First-principles data

Task: estimate the LDA result for Cs3NaI4 [Pm-3m] (remark: doubtful: the cell and its end members may not have kept one structure).
Answer: energy of mixing from NaI and CsI in the Fm-3m structure 74.85 meV/atom